Computed values

crystal	method	remark	migration energy of the substitutional chlorine–copper vacancy complex [eV]
Cl diffusion in bulk Cu	r²SCAN+rVV10	the same calculation in r2SCAN missed its lab check	1.18